Simulation summary

- AgIn3Pt2Y3 [P31m], neutral V(In), 27-atom supercell, referenced to the pure elements: PET-OMAD-S (machine-learned potential) defect formation enthalpy ΔH_f 1.2 eV
- ordered In0.5Ga0.375Al0.125P [Pm], neutral V(In) (site 1 of 4), 32-atom supercell, referenced to the pure elements: MS-PBEl (remark: doubtful: it includes the strain energy of another functional's geometry) defect formation enthalpy ΔH_f 3.7 eV
- GeHfPd [P6_3mc], neutral Ge(Pd), 36-atom supercell, referenced to the pure elements: r²SCAN+SOC (remark: doubtful: it includes the strain energy of another functional's geometry) defect formation enthalpy ΔH_f 2.6 eV
- InMg2Pd9 [P4/mmm], neutral V(Mg), 24-atom supercell, referenced to the pure elements: HSE06 (remark: doubtful: it includes the strain energy of another functional's geometry) defect formation enthalpy ΔH_f 3.6 eV
- CNTa2 [P-3m1], neutral V(C), 32-atom supercell, referenced to the pure elements: PBEsol defect formation enthalpy ΔH_f 1.7 eV
- SnSi9 [I-4], neutral Sn vacancy, 40-atom cell, Sn-rich: MACE-MPA-0 (machine-learned potential) defect formation enthalpy ΔH_f 2.5 eV
- HfNi6Sb [P4/mmm], neutral V(Ni) (next to 8 Ni and 4 Sb), 32-atom supercell, referenced to the pure elements: r²SCAN+rVV10 defect formation enthalpy ΔH_f 0.8 eV
- O12RuY6 [R-3], neutral V(O) (next to 1 Ru), 38-atom supercell, referenced to the pure elements: PBEsol defect formation enthalpy ΔH_f 1.8 eV